First-principles data

[r2SCAN with HSE06 band edges] Rh2O3(II), interstitial Rh (remark: further charges may be stable): transition level above valence band (+1/0) = 1.82 eV, transition level below conduction band (+1/0) = 0.72 eV
[DD-RSH-CAM] ordered BaHf0.5Ti0.5O3 [P4mm, no. 99], Ba vacancy defect: transition level above valence band (+2/+1) = 1.20 eV, transition level below conduction band (+2/+1) = 4.03 eV
[DFT-HSE06] PdRb3H5 [P4/mbm, no. 127], Li at an interstitial site (remark: further charges may be stable): transition level above valence band (+1/0) = 3.12 eV, transition level below conduction band (+1/0) = 0.68 eV
[DFT-HSE06] SrCa2Se3 [P-3m1], F on Se's site, site 2d at 1/3 2/3 0.82: transition level above valence band (+1/0) = 2.92 eV, transition level below conduction band (+1/0) = 0.05 eV
[DD-RSH-CAM] MgTeO4 [P2/c, no. 13], interstitial Mg (remark: further charges may be stable): transition level above valence band (+2/0) = 4.10 eV, transition level below conduction band (+2/0) = 1.23 eV
[DFT-HSE06] RbZr2(PO4)3 [R-3c], Ta on Zr's site: transition level above valence band (+1/0) = 4.58 eV, transition level below conduction band (+1/0) = 1.75 eV, transition level above valence band (0/-1) = 5.82 eV, transition level below conduction band (0/-1) = 0.51 eV
[DFT-HSE06] wurtzite AlN, defect pair of Ge on the Al site and Si on the Al site: transition level above valence band (+2/0) = 4.08 eV, transition level below conduction band (+2/0) = 1.52 eV, transition level above valence band (0/-2) = 5.37 eV, transition level below conduction band (0/-2) = 0.23 eV
[r2SCAN with HSE06 band edges] Na2Sb4O7 [C2/c, no. 15], Cl on the O site, site 8f at 0.21 0.32 0.04 (remark: further charges may be stable): transition level above valence band (+1/-1) = 2.62 eV, transition level below conduction band (+1/-1) = 1.42 eV
[r2SCAN+rVV10 with HSE06 band edges] ordered Cd0.5Zn0.5Te [P-4m2, no. 115], interstitial Te: transition level above valence band (+1/0) = 0.24 eV, transition level below conduction band (+1/0) = 1.58 eV
[r2SCAN+rVV10 with HSE06 band edges] In2ZnTeSe3 [P1, no. 1], Mg on the In site, site 1a at 0.49 0.52 0.0 (remark: further charges may be stable): transition level above valence band (0/-1) = 0.05 eV, transition level below conduction band (0/-1) = 1.61 eV
[r2SCAN with HSE06 band edges] SrAs2O6 [P-31m, no. 162], As vacancy defect: transition level above valence band (-1/-2) = 3.82 eV, transition level below conduction band (-1/-2) = 1.77 eV, transition level above valence band (-2/-3) = 3.93 eV, transition level below conduction band (-2/-3) = 1.66 eV, transition level above valence band (-4/-5) = 5.43 eV, transition level below conduction band (-4/-5) = 0.17 eV
[DFT-HSE06] Sn2PaK3S6 [C2/m, no. 12], Sn antisite on the K site, site 4g at 0 0.32 0 (remark: further charges may be stable): transition level above valence band (+1/0) = 1.25 eV, transition level below conduction band (+1/0) = 0.81 eV